Simulation summary

Within PBEsol on HSE06 geometries, the Mg_Si–O_C pair in 4H-SiC (4H polytype, charge -1, spin 1/2, on the hexagonal site of C and the quasi-cubic site of Si, about Cs symmetry, nucleus: C with 4 Si at 1.88 to 1.89 Å, 4.45 Å from the atom with the most spin, mean of 2 alike) is found to have a carbon-13 contact hyperfine coupling of 23.9 MHz, a ¹³C anisotropic hyperfine parameter b (A∥ = a + 2b) of 1.63 MHz and an atomic spin population (Voronoi partitioning) of 0.018 electrons. An Ag_C center in diamond (C) (charge -2, spin 1/2, about Cs symmetry, nucleus: C with 4 C at 1.54 to 1.57 Å, 4.64 Å from the atom with the most spin) was studied in PBEsol on HSE06 geometries, where its carbon-13 contact hyperfine coupling equals 12.3 MHz, its ¹³C anisotropic hyperfine parameter b (A∥ = a + 2b) equals 0.91 MHz and its atomic spin population (Voronoi partitioning) equals 0.011 electrons.